Relaxed structures from a DFT study of Mn on In's site at the In core of the perfect 60° dislocation in InP (F-43m)

They can include metastable forms and reference structures, such as a clean host or a free molecule. Learned potentials proposed many of the starting structures, and made any amorphous part.

The defect in the dipole's cell (In287MnP288, net moment 4 μB), relaxed in r2SCAN:
576
Lattice="19.6787 -20.5315 -0.9592 23.5939 20.5315 0.4259 0 0 16.707" pbc="T T T"
P 23.927 -3.846 -0.064
In 19.051 -2.971 -0.07
In 26.344 -2.995 -0.059
P 16.706 -3.876 0.038
P 21.71 -7.254 0.123
P 29.092 -7.187 0.133
In 24.118 -6.407 0.089
P 31.608 -3.545 0.076
P 21.515 -17.534 0.213
In 23.97 -16.656 0.204
P 24.138 -14.09 0.224
In 26.584 -13.253 0.229
P 26.643 -10.669 0.191
In 21.779 -9.815 0.2
In 29.079 -9.793 0.215
In 16.908 -6.417 0.207
In 31.512 -6.174 0.183
P 11.42 -0.641 0.218
In 16.808 -16.683 0.274
P 16.953 -14.127 0.341
In 19.346 -13.241 0.265
P 19.379 -10.683 0.262
In 14.625 -9.851 0.399
P 14.552 -7.32 0.407
In 12.06 -3.094 0.444
Mn 34.158 -2.861 0.41
P 12.246 -10.714 0.538
In 9.824 -6.623 0.642
P 42.138 -0.466 0.586
In 37.446 0.436 0.625
P 35.044 -0.509 0.712
P 7.409 -7.335 0.768
P 9.8 -4.133 0.803
P 38.009 2.956 0.777
In 5.352 -2.933 0.932
In 33.454 4.058 0.945
In 35.859 7.299 0.894
P 33.443 6.566 1.007
P 6.039 -0.446 1.139
In 1.312 0.464 1.106
P 31.098 3.169 1.078
In 31.017 10.679 1.109
In 8.564 0.394 1.16
P 9.213 2.903 1.194
In 28.664 7.345 1.179
P 28.62 9.871 1.21
In 11.794 3.623 1.283
P 11.775 6.264 1.257
P 26.313 6.42 1.307
In 14.189 7.227 1.321
P 14.208 9.838 1.256
P 21.484 9.816 1.343
In 16.642 10.697 1.325
In 23.882 10.694 1.309
P 16.718 13.275 1.325
P 23.948 13.251 1.347
In 26.341 14.151 1.299
P 16.858 2.962 1.447
In 26.455 3.873 1.361
P 19.115 6.395 1.384
In 21.52 7.255 1.372
In 19.162 14.108 1.367
P 19.389 16.667 1.436
P 26.542 16.701 1.396
In 21.841 17.547 1.439
P 14.919 -0.545 1.48
P 24.11 2.959 1.472
In 19.267 3.831 1.475
In 17.267 0.413 1.635
P 22.162 -0.461 1.724
P 29.328 -0.427 1.713
In 24.532 0.425 1.712
P 20.277 -3.846 2.039
In 22.663 -2.988 2
In 31.454 0.825 2.007
P 27.671 -3.803 2.067
In 15.499 -2.998 2.108
In 30.128 -2.919 2.074
P 25.372 -7.244 2.19
In 20.489 -6.399 2.205
In 27.797 -6.379 2.201
In 20.353 -16.661 2.307
P 20.525 -14.101 2.348
In 22.94 -13.231 2.313
P 22.991 -10.666 2.29
P 30.282 -10.714 2.316
In 25.414 -9.817 2.271
P 18.109 -7.272 2.296
P 32.734 -7.14 2.289
P 17.938 -17.572 2.353
In 15.808 -13.236 2.439
In 18.191 -9.821 2.355
In 35.201 -6.312 2.438
P 35.356 -3.743 2.407
P 15.81 -10.696 2.476
In 13.362 -6.485 2.508
P 13.22 -3.962 2.514
In 11.05 -9.914 2.643
In 37.861 -2.997 2.564
P 11.015 -7.405 2.713
P 38.57 -0.49 2.697
In 41.009 0.428 2.68
In 34.098 0.666 2.78
In 6.282 -6.445 2.874
In 8.769 -3.178 2.918
In 36.952 3.92 2.873
P 6.37 -3.909 3.002
P 34.562 3.159 3.012
P 37.016 6.449 2.968
In 32.26 7.368 3.111
P 2.447 -0.428 3.191
In 4.913 0.467 3.223
In 29.925 4.036 3.174
P 32.219 9.883 3.182
P 9.52 -0.735 3.277
P 5.478 2.995 3.25
In 7.987 3.803 3.277
P 8.107 6.387 3.282
P 29.87 6.548 3.254
In 10.57 7.201 3.332
In 27.445 10.722 3.311
In 13.007 10.775 3.325
P 13.139 2.854 3.396
P 15.452 6.38 3.425
In 25.116 7.279 3.399
P 17.86 9.821 3.417
P 25.067 9.83 3.391
In 20.28 10.676 3.432
P 27.479 13.261 3.375
In 22.774 14.117 3.443
In 13.57 0.283 3.451
P 27.65 3.006 3.456
In 15.558 3.796 3.503
In 22.901 3.841 3.548
P 22.736 6.396 3.463
In 17.875 7.247 3.462
P 20.359 13.24 3.452
P 23.005 16.674 3.519
In 25.423 17.59 3.495
P 20.517 2.97 3.583
P 18.541 -0.452 3.765
P 25.763 -0.47 3.835
In 20.919 0.427 3.778
In 28.089 0.492 3.76
P 23.93 -3.845 4.114
In 19.051 -2.971 4.107
In 26.346 -2.991 4.118
P 16.706 -3.876 4.215
P 21.711 -7.254 4.3
P 29.092 -7.185 4.309
In 24.119 -6.406 4.266
P 31.579 -3.563 4.253
P 21.517 -17.533 4.39
In 16.807 -16.683 4.448
In 23.972 -16.656 4.381
P 24.139 -14.089 4.401
In 26.585 -13.253 4.405
In 19.346 -13.241 4.441
P 19.38 -10.683 4.439
P 26.645 -10.667 4.367
In 21.779 -9.815 4.377
In 29.081 -9.794 4.39
In 16.908 -6.416 4.384
In 31.524 -6.211 4.355
P 11.417 -0.64 4.393
P 16.952 -14.127 4.517
In 34.238 -2.905 4.538
In 14.625 -9.85 4.576
P 14.552 -7.319 4.584
In 12.058 -3.093 4.623
P 12.246 -10.713 4.715
In 9.824 -6.622 4.819
P 42.142 -0.465 4.762
In 37.472 0.429 4.787
P 7.409 -7.334 4.945
P 35.003 -0.412 4.865
P 38.004 2.955 4.949
P 9.799 -4.132 4.979
In 5.352 -2.933 5.109
In 33.455 4.059 5.12
In 35.859 7.301 5.071
P 33.443 6.568 5.184
P 6.039 -0.446 5.316
In 8.565 0.393 5.336
In 1.316 0.465 5.283
P 31.095 3.183 5.255
In 31.016 10.68 5.286
P 9.213 2.902 5.37
P 11.775 6.265 5.433
In 28.663 7.347 5.356
P 14.207 9.839 5.429
P 28.619 9.872 5.387
In 11.794 3.623 5.46
In 26.454 3.874 5.538
P 26.313 6.42 5.484
In 14.189 7.226 5.496
In 21.521 7.255 5.548
P 21.485 9.816 5.519
In 16.642 10.695 5.496
In 23.883 10.694 5.486
P 16.718 13.277 5.488
P 23.949 13.251 5.523
In 19.164 14.106 5.542
In 26.342 14.151 5.476
P 16.858 2.962 5.623
P 24.11 2.959 5.65
P 19.115 6.395 5.56
P 19.395 16.666 5.604
P 26.542 16.701 5.573
In 21.849 17.548 5.614
P 14.919 -0.545 5.656
In 19.267 3.831 5.652
In 17.266 0.413 5.811
P 22.163 -0.46 5.901
P 29.322 -0.423 5.892
In 24.532 0.426 5.889
P 20.278 -3.846 6.216
P 27.681 -3.801 6.243
In 22.664 -2.988 6.177
In 31.43 0.849 6.193
In 15.498 -2.999 6.284
In 30.131 -2.901 6.28
In 25.415 -9.815 6.448
P 25.375 -7.241 6.366
In 20.489 -6.399 6.382
In 27.801 -6.378 6.38
P 17.937 -17.571 6.529
In 20.353 -16.66 6.483
P 20.525 -14.101 6.524
In 22.941 -13.231 6.49
P 22.993 -10.665 6.467
P 30.279 -10.717 6.493
In 18.191 -9.822 6.531
P 18.109 -7.273 6.472
P 32.731 -7.154 6.475
In 15.807 -13.238 6.616
In 35.206 -6.378 6.622
P 15.809 -10.697 6.652
In 13.362 -6.484 6.686
P 13.219 -3.961 6.691
P 35.389 -3.801 6.674
In 37.906 -2.994 6.742
In 11.05 -9.913 6.82
P 11.015 -7.404 6.89
P 38.566 -0.484 6.876
In 41.014 0.429 6.856
In 34.058 0.676 6.994
In 36.952 3.917 7.05
In 6.282 -6.445 7.052
In 8.769 -3.177 7.095
P 37.015 6.446 7.144
P 6.37 -3.909 7.18
P 34.559 3.161 7.19
In 32.261 7.37 7.288
P 2.448 -0.428 7.369
In 4.914 0.466 7.401
P 5.478 2.995 7.428
In 29.923 4.043 7.357
P 29.87 6.553 7.433
P 32.22 9.883 7.359
P 9.522 -0.734 7.454
In 7.987 3.802 7.454
P 8.105 6.385 7.458
In 10.569 7.197 7.509
In 27.445 10.722 7.489
In 13.007 10.757 7.504
In 13.566 0.279 7.625
P 13.139 2.853 7.572
P 27.65 3.007 7.634
P 15.452 6.38 7.601
P 22.736 6.397 7.64
In 17.875 7.246 7.637
In 25.116 7.279 7.577
P 17.859 9.821 7.591
P 25.067 9.829 7.568
In 20.28 10.674 7.608
P 20.36 13.238 7.627
P 27.479 13.261 7.552
In 22.776 14.116 7.619
In 15.557 3.796 7.68
In 22.901 3.842 7.726
P 23.006 16.673 7.696
In 25.426 17.59 7.673
P 20.518 2.97 7.759
P 18.541 -0.452 7.942
In 28.085 0.493 7.946
P 25.762 -0.471 8.013
In 20.919 0.428 7.955
P 23.933 -3.845 8.29
In 19.05 -2.97 8.283
In 26.35 -2.991 8.296
In 24.12 -6.406 8.443
P 16.706 -3.876 8.391
P 31.574 -3.566 8.445
P 26.644 -10.668 8.545
P 21.712 -7.253 8.476
P 29.092 -7.186 8.489
In 31.523 -6.22 8.543
P 21.515 -17.533 8.567
In 16.807 -16.684 8.627
In 23.971 -16.656 8.558
P 24.138 -14.089 8.578
In 26.584 -13.253 8.582
In 19.345 -13.241 8.618
P 19.38 -10.683 8.616
In 21.78 -9.815 8.553
In 29.081 -9.797 8.569
In 16.908 -6.417 8.56
P 11.418 -0.637 8.577
P 16.951 -14.127 8.694
In 14.624 -9.851 8.752
P 14.552 -7.32 8.76
In 12.058 -3.09 8.8
In 34.205 -2.894 8.762
P 12.246 -10.714 8.892
P 42.138 -0.464 8.941
In 9.824 -6.621 8.996
P 35.001 -0.415 9.048
In 37.472 0.432 8.973
P 7.41 -7.336 9.122
P 38.003 2.956 9.127
P 9.8 -4.132 9.156
In 35.859 7.299 9.247
In 5.352 -2.933 9.287
In 33.452 4.06 9.3
P 31.095 3.179 9.434
P 33.443 6.568 9.362
P 6.04 -0.447 9.494
In 8.566 0.391 9.513
In 1.315 0.465 9.461
P 9.213 2.901 9.547
In 28.664 7.345 9.537
In 31.017 10.678 9.465
In 11.794 3.62 9.636
P 11.774 6.262 9.611
P 14.208 9.833 9.609
P 28.62 9.871 9.566
In 26.456 3.873 9.719
P 19.114 6.396 9.736
P 26.313 6.419 9.662
In 14.19 7.221 9.675
In 21.52 7.255 9.725
P 21.484 9.817 9.696
In 16.645 10.682 9.678
In 23.882 10.694 9.663
P 16.724 13.264 9.679
P 23.948 13.251 9.701
In 19.17 14.098 9.721
In 26.342 14.151 9.653
P 14.919 -0.547 9.832
P 16.857 2.962 9.8
P 24.111 2.959 9.827
In 19.266 3.831 9.828
P 19.399 16.661 9.791
P 26.542 16.701 9.751
In 21.855 17.547 9.794
In 17.265 0.413 9.988
P 22.163 -0.46 10.078
P 29.322 -0.425 10.074
In 24.532 0.425 10.069
P 20.277 -3.846 10.391
P 27.68 -3.802 10.421
In 22.663 -2.988 10.352
In 31.43 0.845 10.375
P 25.374 -7.242 10.543
In 15.499 -3 10.46
In 30.13 -2.902 10.485
P 22.992 -10.665 10.643
In 25.415 -9.816 10.626
P 18.109 -7.273 10.648
In 20.489 -6.399 10.558
In 27.8 -6.379 10.562
P 17.935 -17.572 10.707
In 20.352 -16.661 10.661
P 20.524 -14.101 10.701
In 22.94 -13.231 10.667
P 30.279 -10.718 10.671
In 18.19 -9.822 10.708
P 32.73 -7.156 10.658
In 15.807 -13.238 10.793
P 15.809 -10.698 10.829
In 35.205 -6.38 10.809
In 13.362 -6.485 10.862
P 13.22 -3.963 10.867
P 35.385 -3.804 10.865
In 37.903 -2.995 10.929
In 11.05 -9.915 10.996
In 41.01 0.429 11.037
P 11.015 -7.405 11.067
P 38.56 -0.484 11.059
In 6.282 -6.445 11.228
In 34.054 0.675 11.184
In 36.953 3.916 11.23
In 8.771 -3.176 11.272
P 37.015 6.445 11.321
P 6.372 -3.909 11.356
P 34.561 3.159 11.366
P 2.446 -0.428 11.546
In 29.928 4.034 11.543
In 32.262 7.365 11.469
P 32.22 9.88 11.537
P 9.525 -0.734 11.633
In 4.912 0.466 11.577
P 5.477 2.995 11.604
In 7.986 3.801 11.631
P 8.105 6.385 11.636
P 29.872 6.546 11.612
P 13.139 2.852 11.749
In 10.569 7.196 11.686
P 25.067 9.83 11.745
In 27.444 10.723 11.666
In 13.006 10.756 11.684
P 27.48 13.261 11.729
In 13.567 0.278 11.802
P 27.651 3.004 11.813
P 15.452 6.378 11.78
P 22.735 6.396 11.816
In 17.875 7.244 11.816
In 25.115 7.279 11.753
P 17.86 9.819 11.775
In 20.28 10.674 11.787
P 20.36 13.238 11.809
In 22.776 14.117 11.798
P 20.517 2.97 11.936
In 15.557 3.795 11.857
In 22.9 3.841 11.903
P 23.004 16.673 11.879
In 25.424 17.589 11.851
P 18.54 -0.453 12.118
In 20.918 0.427 12.132
In 28.092 0.49 12.136
P 25.765 -0.471 12.19
P 23.928 -3.845 12.465
In 19.051 -2.971 12.46
In 26.344 -2.992 12.474
In 24.118 -6.407 12.62
P 16.706 -3.877 12.568
P 31.574 -3.565 12.633
P 21.515 -17.534 12.743
In 23.97 -16.656 12.735
P 26.644 -10.668 12.722
In 21.779 -9.816 12.73
In 29.08 -9.796 12.748
P 21.71 -7.254 12.652
P 29.091 -7.186 12.667
In 16.907 -6.417 12.737
In 31.522 -6.214 12.728
In 16.805 -16.685 12.806
P 24.138 -14.089 12.755
In 26.584 -13.254 12.759
In 19.345 -13.242 12.795
P 19.379 -10.684 12.793
P 11.421 -0.638 12.756
P 16.951 -14.128 12.871
In 14.624 -9.853 12.929
P 14.552 -7.321 12.937
In 12.06 -3.091 12.976
In 34.228 -2.916 12.988
P 12.245 -10.717 13.068
P 42.136 -0.465 13.119
In 9.824 -6.622 13.173
P 34.995 -0.416 13.233
In 37.466 0.429 13.162
P 7.41 -7.335 13.298
P 9.801 -4.132 13.334
P 38.003 2.954 13.307
In 35.857 7.296 13.425
In 5.353 -2.933 13.463
In 33.455 4.045 13.484
P 33.443 6.556 13.541
In 1.312 0.465 13.638
P 31.102 3.151 13.613
In 31.016 10.679 13.64
P 6.04 -0.447 13.67
In 8.565 0.393 13.69
P 9.213 2.902 13.724
In 28.663 7.346 13.712
P 28.619 9.872 13.741
In 11.794 3.62 13.813
P 11.774 6.262 13.788
P 26.312 6.42 13.838
P 14.207 9.836 13.789
In 23.882 10.694 13.84
In 26.342 14.151 13.83
In 26.454 3.874 13.894
P 19.115 6.395 13.914
In 14.189 7.223 13.852
In 21.52 7.255 13.902
P 21.485 9.816 13.874
In 16.643 10.689 13.858
P 16.719 13.27 13.865
P 23.949 13.251 13.878
In 19.164 14.106 13.9
P 26.543 16.701 13.928
P 14.919 -0.546 14.01
P 16.857 2.961 13.977
P 24.109 2.958 14.003
In 19.267 3.831 14.005
P 19.388 16.667 13.981
In 21.844 17.547 13.975
In 17.266 0.412 14.165
In 24.531 0.424 14.245
P 22.161 -0.461 14.254
P 29.333 -0.436 14.253
In 22.663 -2.989 14.529
P 20.277 -3.847 14.569
P 27.67 -3.805 14.593
In 15.5 -2.999 14.638
In 31.449 0.824 14.591
P 25.37 -7.245 14.719
In 20.488 -6.399 14.735
In 27.795 -6.38 14.739
In 30.126 -2.923 14.686
In 20.351 -16.662 14.837
In 22.939 -13.232 14.844
P 22.99 -10.666 14.82
P 30.28 -10.716 14.848
In 25.413 -9.817 14.803
P 18.108 -7.273 14.825
P 32.733 -7.146 14.838
P 17.936 -17.575 14.884
P 20.524 -14.102 14.878
In 18.19 -9.823 14.885
In 15.806 -13.24 14.97
P 15.808 -10.699 15.006
In 13.362 -6.486 15.038
In 35.202 -6.327 14.986
P 13.221 -3.963 15.044
P 35.335 -3.766 15.134
In 37.843 -3.001 15.11
In 11.05 -9.915 15.173
P 11.015 -7.405 15.243
P 38.559 -0.493 15.241
In 41.001 0.425 15.213
In 6.282 -6.445 15.405
In 8.77 -3.177 15.449
In 34.081 0.636 15.408
In 36.949 3.913 15.411
P 6.371 -3.909 15.533
P 34.562 3.14 15.55
P 37.014 6.443 15.498
In 32.261 7.367 15.641
P 2.446 -0.428 15.722
In 29.929 4.033 15.708
P 32.219 9.881 15.712
P 9.523 -0.735 15.81
In 4.912 0.467 15.753
P 5.478 2.995 15.781
In 7.986 3.803 15.807
P 8.106 6.386 15.812
P 29.871 6.545 15.784
In 27.445 10.722 15.842
P 13.139 2.854 15.926
In 10.57 7.199 15.863
In 25.115 7.279 15.93
P 25.067 9.83 15.922
In 13.006 10.77 15.861
P 27.48 13.261 15.906
In 13.571 0.282 15.981
P 27.651 3.005 15.986
In 15.558 3.796 16.034
P 15.452 6.379 15.957
P 22.735 6.396 15.993
In 17.875 7.246 15.993
P 17.86 9.82 15.951
In 20.28 10.676 15.963
P 20.36 13.239 15.984
In 22.774 14.117 15.974
In 25.423 17.59 16.026
P 20.517 2.969 16.113
In 22.9 3.841 16.079
P 23.005 16.673 16.053
P 18.541 -0.453 16.296
In 20.919 0.427 16.309
In 28.09 0.49 16.298
P 25.763 -0.472 16.365
